PBEsol with the coupling to phonons predicts that Ba₂MgSi (P4/nmm) has a γ of 6.25 mJ/(mol K²).
PBEsol with the coupling to phonons predicts that Li₅Zn₄ (P3̄m1) has a γ of 9.74 mJ/(mol K²).
PBEsol with the coupling to phonons gives NaAgPb₅ (P4/mmm) a γ of 9.35 mJ/(mol K²).
PBEsol with the coupling to phonons gives Y₃InO (Pm3̄m) a γ of 8.26 mJ/(mol K²).
PBEsol with the coupling to phonons gives LaCuSiH (P3m1) a γ of 6.58 mJ/(mol K²).
PBEsol with the coupling to phonons predicts that Cu₂SeS (P4̄m2) has a γ of 12.08 mJ/(mol K²).
PBEsol with the coupling to phonons gives Li₂RhSi (F4̄3m) a γ of 5.06 mJ/(mol K²).
PBEsol with the coupling to phonons predicts that Zr₆CO₂ (P3̄1m) has a γ of 47.24 mJ/(mol K²).